Crystal & System & Method & Maximum magnitude of the restoring force acting on the outgoing GeCl2 [eV/Å] & GeCl2 rise at max. force [Å] & Outgoing polar angle θ_out of GeCl2 at the point of escape [degrees] & Translational kinetic energy of GeCl2 parallel to the surface at the moment of escape [eV] & Rovibrational kinetic energy of GeCl2 as it clears the surface [eV] & Slab kinetic energy at the moment of GeCl2 escape [eV] \\
\hline
initially clean asymmetric-dimer Ge(100)-p(2×2) with Cl added to a coverage of 12.5 × 10¹⁴ atoms/cm² & recoil ejection of GeCl2 from the surface, GeCl2 group with 2 Ge–Ge bonds to the solid and its Ge at 1.46 Å below the outermost atom, launched as a whole with 3.313 eV along the outward normal, 1.28 nm² surface cell, T = 0 K, single trajectory & r²SCAN molecular dynamics & 2.03 & 0.820 & 47 & 0.15 & 0.06 & 0.42 \\